formula; space group; case; theory; formation enthalpy [eV]
CuO; I4/m, No. 87; V_Cu⁰, 32-atom supercell, O-rich conditions; r²SCAN+D3(BJ); -0.1